Compound; Space group; Case; Functional; Result
Ga2Te3; I41md; +0.75% biaxial strain in the (001) plane; HSE06; theoretical smallest direct gap 1.902 eV
MoCdInF6; P312; -; PBEsol+SOC; net moment 0.33 μB/atom